Computed values

Within r2SCAN+rVV10, Nd2Te3 (space group Pnma) is found to have a n(Nd 5d) per atom summed over filled states of 2.0, a n(Te 5s) per atom summed over filled states of 1.7, an occupied Te 5s band center relative to the valence band maximum of -10.74 eV, a n(Te 5p) per atom summed over filled states of 4.5 and an occupied Te 5p band center relative to the valence band maximum of -2.34 eV. Within r2SCAN+rVV10, BiCs5H2 (space group Cmcm) is found to have a n(Cs 5p) per atom summed over filled states of 6.0, an occupied Cs 5p band center relative to the valence band maximum of -10.04 eV, a n(Bi 6s) per atom summed over filled states of 1.8, an occupied Bi 6s band center relative to the valence band maximum of -8.87 eV, a n(Bi 6p) per atom summed over filled states of 4.7 and an occupied Bi 6p band center relative to the valence band maximum of -0.32 eV.